Computed values

Compound	Space group	Case	Method	Remark	Result
hexagonal lanthana	-	F substituting for O complexed with N substituting for O, charge 0, on the O site with 6 La at 2.73 Å and the O site with 4 La at 2.37 to 2.45 Å, atom: O with 4 La at 2.31 to 2.46 Å, 4.9 Å from the defect	HSE06 ΔSCF on r2SCAN geometries	such values missed their lab check	ΔE$_{B}$(O 1s) relative to the same site in the perfect lattice 0.12 eV; ΔE$_{B}$(O 1s) relative to the perfect-crystal O site average 0.25 eV
amorphous ternary oxide containing indium and gallium in a mole ratio of 1 to 1	-	O atom (of those within 4 Å) whose 1s level changes most at an O vacancy holding one H (charge +1)	HSE06 ΔSCF on r2SCAN geometries	not checked against measurements; a learned potential made the glass; without the cell's charged background, about 0.2 eV higher per unit of positive charge; some sites aren't minima in HSE06; some sites include a lasting rearrangement of the glass	site-averaged oxygen 1s core-electron binding energy shift (ΔCEBE) for the 3 sites bonded to 3 indium and 1 gallium atoms, relative to the oxygen mean in the defect-free film 0.46 eV; site-averaged O 1s CLS in 4-fold indium coordination (4 sites, site BE minus mean O BE in the defect-free film) 0.03 eV; site-averaged oxygen 1s core-electron binding energy shift (ΔCEBE) for the 3 sites bonded to 1 indium and 2 gallium atoms, relative to the oxygen mean in the defect-free film 0.05 eV
SiO$_{2}$ on the polar planes of GaN	-	O atom (bonded to 2 Si at 1.63 Å with an angle of 139°; 2.1 Å from the defect's centre; 4.7 Å into the amorphous SiO2 from the interface at the N face (000-1) of GaN) at an O vacancy (charge 0; 4.1 Å into the amorphous SiO2 from the interface at the N face (000-1) of GaN) in a stack	r2SCAN ΔSCF on HSE06 geometries	atoms' shifts narrowly missed their lab check; one small model of the interface	E$_{B}$(O 1s, with defect) − E$_{B}$(O 1s, same atom without defect) -0.16 eV
Hf$_{0.5}$Zr$_{0.5}$O$_{2}$/SiO$_{2}$/Si(001)	-	O atom (bonded to 1 H at 0.97 Å, 1 Si at 1.70 Å and 1 Zr at 2.22 Å; bonded to the added H; 2.3 Å into the amorphous SiO2 from the SiO2/Hf0.5Zr0.5O2 interface nearest the channel's lower face) at interstitial H (charge +1; 2.8 Å into the amorphous SiO2 from the SiO2/Hf0.5Zr0.5O2 interface nearest the channel's lower face) in a stack	HSE06 ΔSCF	atoms' shifts narrowly missed their lab check; one small model of the interface	O 1s core-level shift relative to the mean binding energy inside the defect-free amorphous SiO$_{2}$ on the channel's upper face 1.52 eV
amorphous ternary oxide containing indium and gallium in a mole ratio of 1 to 5	-	O atom (neighbours Ga at 1.80 Å (which has 4 O), Ga at 1.93 Å (5 O), Ga at 1.93 Å (4 O); 3.21 Å from the defect) at interstitial H (charge -1; as H on metal; nearest metals Ga at 1.5 Å, Ga at 2.3 Å, Ga at 2.9 Å, Ga at 3.3 Å and In at 3.4 Å)	HSE06 ΔSCF on r2SCAN geometries	not checked against measurements; a learned potential made the glass; usually not the lowest form at this charge; without the cell's charged background, about 0.2 eV higher per unit of positive charge	O 1s core-level binding energy shift relative to the O average in the defect-free film 0.26 eV
amorphous HfO2 on monolayer MoS2	-	O atom (bonded to 2 Hf at 1.92 to 1.96 Å with an angle of 137°; 4.7 Å from the defect's centre; 6.5 Å into the amorphous HfO2 from the other interface) at an O vacancy (charge 0; 5.1 Å into the amorphous HfO2 from the interface) in a stack	PBEsol ΔSCF on HSE06+D3(BJ) geometries	atoms' shifts narrowly missed their lab check; one small model of the interface	E$_{B}$(O 1s, with defect) − E$_{B}$(O 1s, same atom without defect) 0.00 eV; ΔE$_{B}$^initial(O 1s) vs. the same atom without the defect 0.02 eV; ΔE$_{B}$^final(O 1s), screening term only, vs. the same atom without the defect -0.02 eV
amorphous multicomponent oxide with In, Ga and Zn cations in a mole ratio of 1:4:1	-	O atom (neighbours Ga at 1.85 Å (which has 4 O), Zn at 1.98 Å (4 O), In at 2.11 Å (6 O); 2.54 Å from the defect) at an O vacancy holding one H (charge +1; as H on metal; the missing O was bonded to 2 Ga and 1 Zn; nearest metals Ga at 1.9 Å, Ga at 1.9 Å, Zn at 2.3 Å, Zn at 3.6 Å and Zn at 3.7 Å)	LAK ΔSCF on r2SCAN geometries	not checked against measurements; a learned potential made the glass; without the cell's charged background, about 0.2 eV higher per unit of positive charge	O 1s core-level binding energy shift relative to the O average in the defect-free film -0.30 eV
amorphous Al2O3 on amorphous SiO2	-	O atom (bonded to 2 Si at 1.59 to 1.62 Å with an angle of 143°; 3.4 Å from the defect's centre; 1.0 Å into the amorphous SiO2 from the interface) at interstitial H (charge +1; 2.3 Å into the amorphous SiO2 from the interface) in a stack	PBEsol ΔSCF on HSE06 geometries	atoms' shifts narrowly missed their lab check; one small model of the interface; includes a wider rearrangement of the stack	E$_{B}$(O 1s, with defect) − E$_{B}$(O 1s, same atom without defect) 0.41 eV; ΔE$_{B}$^initial(O 1s) vs. the same atom without the defect 0.41 eV; ΔE$_{B}$^final(O 1s), screening term only, vs. the same atom without the defect 0.00 eV
SiO$_{2}$/Si(110)	-	O atom (bonded to 2 Si at 1.62 to 1.66 Å with an angle of 136°; 5.9 Å from the defect's centre; 0.2 Å into the amorphous SiO2 from the interface) at interstitial H (charge -1; 0.3 Å into the Si from the interface) in a stack	PBEsol ΔSCF on HSE06 geometries	atoms' shifts narrowly missed their lab check; one small model of the interface	E$_{B}$(O 1s, with defect) − E$_{B}$(O 1s, same atom without defect) -0.18 eV; ΔE$_{B}$^initial(O 1s) vs. the same atom without the defect -0.18 eV; ΔE$_{B}$^final(O 1s), screening term only, vs. the same atom without the defect 0.00 eV
amorphous multicomponent oxide with In, Ga and Zn cations in a mole ratio of 1:1:2	-	O atom (neighbours Ga at 1.93 Å (which has 4 O), Zn at 1.97 Å (3 O), Zn at 1.99 Å (4 O), Zn at 2.05 Å (4 O); 2.57 Å from the defect) at an O vacancy holding one H (charge +1; as H on metal; the missing O was bonded to 2 In and 2 Zn; nearest metals Zn at 1.7 Å, In at 2.2 Å, In at 2.5 Å, Zn at 2.7 Å and Ga at 3.2 Å)	HSE06 ΔSCF on r2SCAN geometries	not checked against measurements; a learned potential made the glass; without the cell's charged background, about 0.2 eV higher per unit of positive charge	O 1s core-level binding energy shift relative to the O average in the defect-free film 0.99 eV
amorphous ternary oxide containing indium and zinc in a mole ratio of 5 to 1	-	O atom (neighbours Zn at 1.97 Å (which has 4 O), In at 2.12 Å (6 O), In at 2.21 Å (6 O), In at 2.29 Å (3 O); 3.16 Å from the defect) at an O vacancy (charge 0; the missing O was bonded to 3 In; nearest metals In at 1.6 Å, In at 1.9 Å, In at 2.1 Å, In at 3.6 Å and In at 3.6 Å)	r2SCAN ΔSCF	not checked against measurements; a learned potential made the glass	O 1s core-level binding energy shift relative to the O average in the defect-free film 0.58 eV
amorphous ternary oxide containing gallium and zinc in a mole ratio of 1 to 1	-	O atom (of a hydroxyl; neighbours Ga at 2.02 Å (which has 6 O), Zn at 2.11 Å (3 O), Zn at 2.12 Å (4 O); H at 0.983 Å; 0.98 Å from the defect) at interstitial H (charge -1; as a hydroxyl; nearest metals Zn at 2.2 Å, Zn at 2.3 Å, Ga at 2.4 Å, Ga at 2.5 Å and Zn at 2.6 Å)	LAK ΔSCF on r2SCAN geometries	a learned potential made the glass; metals trap two of the electrons; includes a lasting rearrangement of the glass; without the cell's charged background, about 0.2 eV higher per unit of positive charge	O 1s core-level binding energy shift relative to the O average in the defect-free film 1.04 eV
amorphous In-Ga oxide (In:Ga = 1:2)	-	O atom (of a hydroxyl; neighbours Ga at 1.90 Å (which has 4 O), Ga at 2.15 Å (6 O), In at 2.59 Å (5 O); H at 0.986 Å; 0.99 Å from the defect) at interstitial H (charge +1; as a hydroxyl; nearest metals Ga at 2.3 Å, Ga at 2.7 Å, In at 2.7 Å, Ga at 2.8 Å and Ga at 2.9 Å)	r2SCAN ΔSCF	a learned potential made the glass; includes a lasting rearrangement of the glass; without the cell's charged background, about 0.2 eV higher per unit of positive charge	O 1s core-level binding energy shift relative to the O average in the defect-free film 1.20 eV
zircon-type ZrSiO$_{4}$	-	Zr vacancy complexed with H in an interstitial position, charge -3, atom: O with 1 H at 0.98 Å, 1 Si at 1.64 Å and 1 Zr at 2.27 Å, 1.0 Å from the defect	PBEsol ΔSCF on r2SCAN geometries	such values missed their lab check	ΔE$_{B}$(O 1s) relative to the perfect crystal 0.92 eV
amorphous HfO$_{2}$ film on amorphous In$_{2}$O$_{3}$	-	O atom (bonded to 2 In at 2.11 to 2.16 Å and 2 Hf at 2.20 to 2.25 Å; 2.4 Å from the defect's centre; 0.2 Å into the amorphous In2O3 from the interface) at an O vacancy (charge 0; 1.3 Å into the amorphous In2O3 from the interface) in a stack	r2SCAN ΔSCF on HSE06 geometries	atoms' shifts narrowly missed their lab check; one small model of the interface	oxygen 1s binding energy minus its average over the interior of the amorphous In$_{2}$O$_{3}$ lacking the defect 0.44 eV
cubic Y2O3	Ia-3	Hf on Y's site next to N on O's site, charge 0, on the Y site with 6 O at 2.25 to 2.33 Å, atom: O with 1 Hf at 2.12 Å and 3 Y at 2.33 to 2.38 Å, 2.1 Å from the defect	r2SCAN ΔSCF	such values missed their lab check	ΔE$_{B}$(O 1s) relative to the perfect crystal 0.20 eV; initial-state O 1s binding-energy shift with respect to the pristine crystal 0.25 eV; final-state contribution to the O 1s core-level shift relative to the perfect crystal -0.05 eV